Formula; Space group; Functional; Volume [A^3/atom]
intermetallic Ti3Rh2Cu; P-3m1; PBEsol; 14.4